First-principles data

compound, space group, case, method, remark, result
gas-phase proton-transfer reaction YCl₃ + H₂O₂ → Y(OOH)Cl₂ + HCl, -, -, PW6B95-D3(BJ)//ωB97X-D3(BJ), the same calculation in ωB97M-V missed its lab check on transition metals' reaction enthalpies, 298 K reaction enthalpy 3.5 kJ mol⁻¹
Mn-doped Σ7 (321)[1̄11] symmetric tilt grain boundary of bcc Mo, -, "substitutional (Mo replaced), solute loading 5.38 atoms per nm²", PBEsol + Landauer transport, the same calculation in r2SCAN missed its lab check on pure metals' clean boundaries; the solute changed the boundary's structure; the functionals differ widely on the added resistance; what a magnetic solute adds depends strongly on the functional; the functionals differ on the solute's moment; may not be converged, spin-up resistance-area product 1.78 fΩ m²; spin-down resistance-area product 1.51 fΩ m²
gas-phase dissociative electron attachment e⁻ + IrCp(PH3) → Ir(PH3)⁻ + Cp, -, -, CCSD(T)//ωB97X-D3(BJ), not checked against measurements; a ground state's spin is unsure, 0 K thermochemical limit for the reaction 2.57 eV
fivefold site of CrF₃(011̄2), -, "reaction Cr* + F* + SiCl4(g) → CrCl* + SiFCl3(g) at a top Cr atom (originally bonded to 5 F), A = 1.27 nm² per surface cell", RPBE//r²SCAN+rVV10, not checked against measurements; a state may be metastable, energy of reaction for ligand uptake -0.36 eV
"a 2-atom Fe cluster on TiN(111), with a full layer of F in the places of the next N", -, unreacted with the surface, r²SCAN+rVV10, this method missed its lab check; rests on an intact structure that is metastable against reacting with the surface; an idealized termination, energy of the heaped or upright form relative to the flat-lying form 0.02 eV
reaction Ir(EtCp)(cod)* → Ir(cyclo[C(CHCH3)CHCHCHCH])(cod)* + H* on Ir(211) precovered with 5.5 H per nm², -, "1.82 nm² cell, cod: 1,5-cyclooctadiene", harmonic transition-state theory on optB88-vdW//rev-vdW-DF2, "the same calculation in rev-vdW-DF2 missed its lab check on clean surfaces' barriers; an adsorbate's ring lies on the surface, and has nearly left its metal; may be too fast, as any rise to the separated fragments isn't counted", log10(kf/s⁻¹) at 200 °C 6.0; log10(kf/s⁻¹) at 300 °C 7.2; log10(kf/s⁻¹) at 400 °C 8.0
wurtzite GaN, P63mc, "Mg on Ga's site next to Mg on Ga's site, charge -1, spin 1/2, about Cs symmetry, nucleus: N with 3 Ga at 1.91 to 1.92 Å and 1 Mg at 2.06 Å, 3.2 Å from the atom with the most spin", r²SCAN on HSE06 geometries, -, ¹⁴N NQCC -1.38 MHz; net unpaired spin inside the atomic Voronoi polyhedron 0.081 electrons
"Mg/Ta co-substituted AlN in the layered hexagonal phase, kept flat, with cation-site fractions of 25% and 12.5%, respectively", -, "Al₃₀Mg₁₂Ta₆N₄₈ SQS supercell, one configuration, coherent with wurtzite (0001) at -3% biaxial strain", r2SCAN, not checked against measurements, a-axis lattice parameter 3.125 Å; cell length c 4.685 Å